DFT results

According to r2SCAN meta-GGA, K_i in α-aluminum oxide (remark: a lower state may be missing) has a unpaired electrons (charge +1) of 0.0 and a unpaired electrons (charge 0) of 1.
According to RPBE//rev-vdW-DF2, the reaction Al(CH3CH(CH2)CH3)3* + Ti(CH3)Cl3* → Al(CH3CH(CH2)CH3)3Cl* + Ti(CH3)Cl2* on Al-terminated γ-TiAl(110) (remark: the saddle is only one stage's, and another may be higher; DFT didn't follow the whole path) has an activation barrier from the separately adsorbed reactants of 0.20 eV.
At the HSE06-D3(BJ)//r2SCAN+rVV10 level, Ge2H6 adsorbed on amorphous Si3N4, surface groups: 4.3 NH2/nm² + 4.3 NH/nm² (1.16 nm² surface unit cell) (remark: not checked against measurements; one patch of a glass that a learned potential made; the slab has a lower form) shows a molecular adsorption energy (negative if bound) of -0.66 eV.
According to B2GP-PLYP-D3(BJ)//ωB97X-D3(BJ), the gas-phase DEA reaction HfF2Cl2 + e⁻ → HfFCl2⁻ + F (remark: not checked against measurements) has a thermochemical threshold energy at 0 K of 5.55 eV.
At the harmonic transition-state theory on r2SCAN+rVV10//rev-vdW-DF2 level, the reaction Ru(PhEt)(chd)* + O* → Ru(PhEt)* + cyclo[CH(O)CH2CH2CHCHCH]* on Ru(0001) precovered with 7.5 O per nm² (1.59 nm² cell, PhEt: ethylbenzene, chd: 1,3-cyclohexadiene) (remark: the same calculation in rev-vdW-DF2 missed its lab check on clean surfaces' barriers; only an estimate, as no saddle converged; may be too fast, as any rise to the separated fragments isn't counted) shows a log10 of the forward rate constant in s⁻¹ (200 °C, per site at unit coverages) of -12.7, a log10 of the forward rate constant in s⁻¹ (300 °C, per site at unit coverages) of -8.1 and a log10 of the forward rate constant in s⁻¹ (400 °C, per site at unit coverages) of -4.8.
At the ωB97X-D3(BJ) level, gaseous TaOI⁻ (doublet, anion of: iodooxotantalum) shows a zero-point energy of 0.076 eV.
At the DFT (PBEsol) level, Au2CaSi2 (space group No. 139) (after r2SCAN structural relaxation) shows a product ρλ of resistivity and mean free path (constant mean free path, along a) of 16.3 ×10⁻¹⁶ Ω m², a product ρλ of resistivity and mean free path (constant mean free path, along c) of 12.6 ×10⁻¹⁶ Ω m² and a product ρλ of resistivity and mean free path (constant mean free path, from the conductivity's mean over directions) of 14.9 ×10⁻¹⁶ Ω m².
At the DD-PBE0 level, Cl on O's site in amorphous In-Ga oxide (In:Ga = 3:1) (mean over sites, Fermi level at the conduction band minimum, against ½Cl2 and ½O2) (remark: a learned potential made the glass; not checked against measurements; some sites trap no further electrons) shows a formation energy (charge +1) of 2.37 eV.
At the rev-vdW-DF2 level, the in-layer Cr interstitial defect in free-standing ML 2H-WSe2 (remark: the same atoms are lower as another defect; such values missed their lab check) shows a transition level above valence band (0/-1) of 1.59 eV, a transition level below conduction band (0/-1) of 0.01 eV and a transition level relative to the vacuum level (0/-1) of -3.73 eV.
At the r2SCAN+rVV10 level, wurtzite ZnO co-doped with Li (25% of cation sites) and Sc (25% of cation sites) (relaxed lattice parameters and positions (zero stress), one Zn24Li12Sc12O48 SQS, no configurational averaging) shows a density of 4.416 g/cm³, an effective polar phonon frequency (perpendicular to c) of 414 cm-1 and an effective polar phonon frequency (along c) of 263 cm-1.
According to PBE0-D3(BJ) on r2SCAN+rVV10 geometries, the reaction Si-O + H2O → Si-OH + H-O of one molecule with one Si-O bond in low-density amorphous SiO2 (attack at the Si of one SiO4 unit, 1.63 Å bond taken as typical, leaving O shared by 2 Si with a bridging angle of 127°) (remark: the same calculation in r2SCAN+rVV10 missed its lab check on reaction energies; the glass is a bond-switching model; other bonds change too) has a reaction energy (from the free gas and the empty glass, negative if favourable) of 0.38 eV.
According to B2GP-PLYP-D3(BJ)//ωB97X-D3(BJ), gaseous CHF2CHF (name: 1,2,2-trifluoroethyl radical) (remark: not checked against measurements) has a vertical ionization energy of 9.94 eV, a vertical electron affinity of 0.31 eV, an adiabatic electron affinity (the anion is in loosely held pieces) of 1.88 eV and an anion vertical detachment energy (the anion is in loosely held pieces) of 4.61 eV.
At the rev-vdW-DF2 level, CH3CHNCH3 adsorbed on IrAl(110) exposing both Al and Ir atoms (remark: this method missed its lab check) shows an adsorption energy (negative if bound) of -1.48 eV and a formation energy (against CH4(g), NH3(g) and H2(g)) of 1.98 eV.
At the r2SCAN+rVV10 level, the reaction AsH3(g) + H* → AsH2* + H2(g) (exchange with a surface group; the two bonds swap partners) at a surface Si atom on H/Si(001)-(2×1) (surface cell area 2.36 nm²) shows a zero-point correction to the activation barrier (from the adsorbed state) of -0.08 eV, a zero-point correction to the transition-state energy (relative to the separated reactants) of -0.05 eV, a zero-point correction to the adsorption energy before reaction of 0.04 eV and a zero-point correction to the reaction energy (from the separated reactants to the separated products) of -0.09 eV.
At the r2SCAN+rVV10 level, a freestanding (111)-oriented ZrO2 thin film 5 cation layers thick, cut from the ferroelectric orthorhombic Pca2_1 phase (polarization along c, chlorine substituted for oxygen 2:1 on both surfaces, 1 O replaced per surface per 46 Å² cell) (remark: not checked against measurements; it may have no barrier to the lower form; only metastable) shows an effective coordination number in cation layer 1 (counted from the polarization's positive face) of 5.7, an effective coordination number in cation layer 2 (counted from the polarization's positive face) of 6.4, an effective coordination number in cation layer 3 (counted from the polarization's positive face) of 6.4, an effective coordination number in cation layer 4 (counted from the polarization's positive face) of 6.2 and an effective coordination number in cation layer 5 (counted from the polarization's positive face) of 5.8.
According to transition-state theory on rev-vdW-DF2//r2SCAN+rVV10, the reaction HBpin → B(pin)* + H* (HBpin = pinacolborane) on bare Mo(110) slab (lateral cell area 1.12 nm², under 10 Pa of gas) (remark: this method missed its lab check on sticking probabilities) has a log10 of the rate constant of the reaction from the adsorbed state in s⁻¹ (250 °C) of 12.9, a log10 of the reverse rate constant in s⁻¹ (250 °C) of 10.3 and a log10 of the reaction probability per collision (250 °C) of 0.0.
At the transition-state theory on HSE06-D3(BJ)//r2SCAN+rVV10 level, the reaction Ru(dmbd)(CO)2* + H2 → RuH(CO)2(dmbd·H)* (and then RuC8H12O2 leaves to the gas) on a-TiO2 substrate with 4.1 OH per nm² after the Ru(DMBD)(CO)3 precursor has reacted to give surface-bound Ru(DMBD)(CO)2 and free CO (lateral cell area 1.46 nm², under 10 Pa of gas) (remark: not checked against measurements; a lower path may exist; one patch of a glass that a learned potential made; the saddle may be that of another motion) shows a log10 of the rate constant of the reaction from the adsorbed state in s⁻¹ (250 °C) of 5.1.
At the LAK on r2SCAN geometries level, a Zn atom (bonded to 4 O; 3.89 Å from the defect) at an O vacancy holding one H (charge +1; as H on metal; the missing O was bonded to 2 In and 1 Zn; nearest metals In at 1.9 Å, Zn at 2.3 Å, In at 2.6 Å, Ga at 2.9 Å and Ga at 3.3 Å) in amorphous In-Ga-Zn-O (In:Ga:Zn = 3:2:1) (remark: such values missed their lab check; a learned potential made the glass; includes a lasting rearrangement of the glass) shows a quadrupole coupling C_Q of ⁶⁷Zn of 23.9 MHz.
At the DFT-LDA level, polar orthorhombic (Pca21) ZrO2 with Er on 6.25% of the cation sites and compensating vacancies on 1.56% of the O sites ((111) thin film under 0% biaxial strain, one quasirandom Zr30Er2O63 supercell) (remark: not checked against measurements) shows a mean static permittivity (at fixed strain) of 25.0, a static permittivity normal to the film (at fixed strain) of 24.8, a mean optical permittivity of 5.41, a static permittivity along the long axis a (at fixed strain) of 21.0, a static permittivity along b (at fixed strain) of 26.3 and a static permittivity along the polar axis c (at fixed strain) of 27.6.
According to ωB97M-V//PBE0-D3(BJ), the gas-phase reaction Al(CH3)ClI → Al(CH3)Cl + I (remark: not checked against measurements) has a reaction enthalpy at 298 K of 342.3 kJ/mol.
At the PBE0-D3(BJ)//ωB97X-D3(BJ) level, gaseous SnBrI2 (name: bromodiiodotin) (remark: not checked against measurements) shows a vertical ionization energy of 8.43 eV, an adiabatic ionization energy of 7.88 eV and an adiabatic electron affinity of 3.83 eV.
According to HSE06 on r2SCAN geometries, a Ga atom (bonded to 5 O at 1.85 to 2.22 Å) in melt-quenched amorphous InGaZnO4 (quench rate 3 K/ps) (no defects, quench #3) (remark: such values missed their lab check; a learned potential made the glass) has a quadrupole coupling C_Q of ⁷¹Ga of -15.3 MHz.
According to transition-state theory on optB88-vdW//r2SCAN+rVV10, the reaction HfI4 → HfI3* + I* on bare cubic TaN(100), distorted (lateral cell area 1.54 nm², under 10 Pa of gas) (remark: r2SCAN+rVV10 missed its lab check on sticking probabilities; its electronic state is in doubt; the ideal slab's distortion is peculiar to this cell) has a Arrhenius activation energy of the reaction from the adsorbed state (250 °C) of 0.67 eV and a log10 of the rate constant of the reaction from the adsorbed state in s⁻¹ (250 °C) of 6.4.
At the transition-state theory with Eckart tunneling on PW6B95-D3(BJ)//ωB97X-D3(BJ) level, the gas-phase protolysis Ir(acac)(cod) + HCl → Ir(cod)Cl + Hacac (Hacac: acetylacetone (enol), acac: acetylacetonate, cod: 1,5-cyclooctadiene) (remark: the same calculation in ωB97M-V missed its lab check on rates) shows a log10 of the rate constant in cm³ molecule⁻¹ s⁻¹ (100 °C, high-pressure limit) of -18.8, a log10 of the rate constant in cm³ molecule⁻¹ s⁻¹ (200 °C, high-pressure limit) of -17.6, a log10 of the rate constant in cm³ molecule⁻¹ s⁻¹ (300 °C, high-pressure limit) of -16.8 and a log10 of the rate constant in cm³ molecule⁻¹ s⁻¹ (400 °C, high-pressure limit) of -16.2.